* bulk GaSb (F-43m) in which 1.56% of the gallium sites are occupied by silicon (impurity density 2.7×10²⁰ cm⁻³), neutral dopants in a periodic supercell, lattice constants fixed at the undoped r2SCAN+rVV10 values, without SOC: r2SCAN meta-GGA (remark: the same calculation in HSE06 missed its lab check; the sampled k-points may miss some valleys) increase in the absorption threshold energy on adding the same number of electrons to the undoped host in jellium 0.454 eV, m*_opt (undoped host + jellium, same electron concentration) 0.152 mₑ, Drude plasma frequency of the pristine host with the same electron concentration and a uniform compensating background 1.58 eV
* hexagonal La2O3 in P-3m1, Al on La's site next to Hf on La's site, charge +1, C1 but nearly Cs symmetry, local vibrational mode: the 4th highest of 5: r2SCAN meta-GGA proportion of the vibrational mode's kinetic energy carried by an O neighbour 1.81 Å away from the Al of the defect (greater share of 2 such neighbours) 0.29, fractional contribution to the mode's kinetic energy from the smaller contributor of 2 oxygen atoms 1.81 Å from the defect's aluminum 0.24, fraction of the mode's kinetic energy localized on the defect's Al atom 0.11, fractional contribution of a nearby oxygen atom to the kinetic energy of the mode (greater of 2 such contributions) 0.08, normalised kinetic energy distribution (KED) weight of the O atom contributing less to the mode out of 2 nearby 0.07, squared amplitude of the normalised mass-weighted eigenvector on one O atom at a distance of 1.78 Å from the defect Al 0.05